{"formula": "oxidation of the Si–H bond in the silicon cluster model Si(SiH₃)₂F–H by ClO⁻ in aqueous solution", "case": "extra explicit H2O: 3, etchant: 1 mol/L, reaction type: multistep oxidation", "xc": "ωB97M-V/C-PCM//B3LYP-D4", "remark": "this method missed its lab check; no saddle was found, so a constrained structure stands in for it", "Gibbs energy of the first transition state relative to the separated reactants (Si-O forms, 25 °C) [kJ/mol]": 38.1}
{"formula": "the aqueous cleavage of the Si-O bond of SiH2(SiH3)-OH (a cluster model of silicon) by water", "case": "3 further explicit waters, in pure water, associative path", "xc": "DLPNO-CCSD(T)/CBS//B3LYP-D4 plus ωB97M-V/SMD solvation", "remark": "this method missed its lab check; in ωB97M-V/SMD it lies below a neighboring minimum, so is no barrier from that side", "Gibbs energy of the first transition state relative to the separated reactants (Si-O forms and 2 H transfers, 25 °C) [kJ/mol]": 105.2, "Gibbs energy of the second transition state relative to the separated reactants (Si-O breaks and 2 H transfers, 25 °C) [kJ/mol]": 106.5}
{"formula": "oxidation of SiH₂(NH₂)-H at its Si-H bond by HO₂⁻ in aqueous solution (cluster model of H-rich nitride or polysilazane)", "case": "extra explicit H2O: 3, etchant: 1 mol/L, reaction type: multistep oxidation", "xc": "PBE0-D3(BJ)/SMD//B3LYP-D4", "remark": "this method missed its lab check; no saddle was found, so a constrained structure stands in for it", "Gibbs energy of the first transition state relative to the separated reactants (Si-O forms, 25 °C) [kJ/mol]": 25.8}
{"formula": "breaking of the Ge-O bond in a cluster model of GeO, Ge(OH)-OGeOH, on reaction with HF in the aqueous phase", "case": "with 3 extra explicit water molecules and 1 M etchant, via an associative route", "xc": "LC-ωPBE-D3(BJ)/SMD//B3LYP-D4", "remark": "this method missed its lab check; no saddle was found, so a constrained structure stands in for it", "Gibbs energy of the first transition state relative to the separated reactants (Ge-F forms and 2 H transfers, 25 °C) [kJ/mol]": 24.7, "Gibbs energy of the fourth transition state relative to the separated reactants (Ge-O forms and Ge-O breaks, 25 °C) [kJ/mol]": -7.5}
{"formula": "Si-O bond-breaking step in wet etching of SiGe (modeled by the Si(GeH₃)₃-OH cluster) by liquid water", "case": "associative route in pure H₂O, 3 explicit waters in addition to the reactants", "xc": "LC-ωPBE-D3(BJ)/SMD//B3LYP-D4", "remark": "this method missed its lab check; in ωB97M-V/SMD it lies below a neighboring minimum, so is no barrier from that side; the vibrations don't confirm a saddle", "Gibbs energy of the first transition state relative to the separated reactants (Si-O forms and H transfer, 25 °C) [kJ/mol]": 90.0}
{"formula": "the aqueous cleavage of the Mo-O bond of MoO2(OH)-OMoO2OH (a cluster model of MoO3) by NH3", "case": "3 further explicit waters, etchant at 1 mol/L, a path on which the metal first binds the new group", "xc": "PBE0-D3(BJ)/SMD//B3LYP-D4", "remark": "this method missed its lab check; includes the metal's uptake of water; the metal may hold too few waters; forms with a further bridge, which can be much lower, were left out", "Gibbs energy of the first transition state relative to the separated reactants (Mo-N forms and H transfer, 25 °C) [kJ/mol]": 21.7, "Gibbs energy of the intermediate relative to the separated reactants (with the bond whole and a new group other than water on the metal, 25 °C) [kJ/mol]": -34.0, "Gibbs energy of the product complex relative to the separated reactants (25 °C) [kJ/mol]": -8.7}
{"formula": "the aqueous cleavage of the Si-O bond of SiF3-OSiH3 (a cluster model of SiO2) by HF2⁻", "case": "2 further explicit waters, etchant at 1 mol/L, associative path", "xc": "DLPNO-CCSD(T)/CBS//B3LYP-D4 plus ωB97M-V/SMD solvation", "remark": "this method missed its lab check; no saddle was found, so a constrained structure stands in for it", "Gibbs energy of the first transition state relative to the separated reactants (Si-F forms, 25 °C) [kJ/mol]": 29.2}
{"formula": "the aqueous cleavage of the Si-O bond of Si(OH)2-O in the ring Si(OH)2O(SiH2O)3 (a cluster model of SiO2) by HF", "case": "3 further explicit waters, etchant at 1 mol/L, associative path", "xc": "ωB97M-V/C-PCM//B3LYP-D4", "remark": "this method missed its lab check", "Gibbs energy of the first transition state relative to the separated reactants (Si-F forms and 3 H transfers, 25 °C) [kJ/mol]": 71.1, "Gibbs energy of the first intermediate relative to the separated reactants (adduct, 25 °C) [kJ/mol]": 19.9, "Gibbs energy of the third transition state relative to the separated reactants (H transfer, 25 °C) [kJ/mol]": 47.1, "Gibbs energy of the third intermediate relative to the separated reactants (adduct, 25 °C) [kJ/mol]": 42.3}